Calculated properties

Si–H oxidation reaction between SiH3-H and H2SO5 in water, one-step oxidation by 1 molar preassociated etchant with 3 added explicit waters
functional: r2SCAN-D4/SMD//B3LYP-D4
remark: this method missed its lab check
G(reactant complex) − G(separated reactants) at 25 °C: 26.6 kJ mol⁻¹
ΔG‡ vs separated reactants (Si–O and H–O formation, Si–H and O–O cleavage, transfer of 2 H, 25 °C): 88.0 kJ mol⁻¹
Gibbs free energy change from the separated reactants to the product complex at 25 °C: -399.3 kJ mol⁻¹

GeO2 (amorphous), reaction Ge-O + CH3OH → Ge-OCH3 + H-O of one molecule with one Ge-O bond, representative scissile bond of 1.76 Å, attacked Ge center 4-fold coordinated by O, departing O 2-fold by Ge with a bond angle of 126°
functional: rev-vdW-DF2 on r2SCAN+rVV10 geometries
remark: the same calculation in r2SCAN+rVV10 missed its lab check on reaction energies; a learned potential made the glass; the attacked bond doesn't fully break
energy of reaction from the separated gas molecule and glass, negative when energetically favored: 0.42 eV